In2Ga4As3Sb3 (space group P31m, #157) / DFT-r2SCAN / lattice parameter a: 7.387 Å / cell parameter along the c axis: 7.023 Å
Mg2Hf2ZnCd3 (space group Fmmm, #69) / DFT-r2SCAN / theoretical bandgap: 0.0 eV
YNi2Ge, (10-10)-cut slab, around 10 Å in thickness, indices relative to the ordered structure's axes, outermost Ni exchanged for Co / DFT-PBEsol / theoretical bandgap: 0.0 eV
Zr2AuC(100) surface (space group Cmcm, #63), film thickness 6.5 Å / DFT-PBEsol / WF: 3.5 eV